DFT results

Task: estimate the SCAN+rVV10 result for the (110) facet of gadolinium digermanate (Gd2Ge2O7) (space group C2/m) (16.6 Å thick) (remark: doubtful: it includes the strain energy of another functional's geometry).
Answer: surface energy per unit area 1.09 J m-2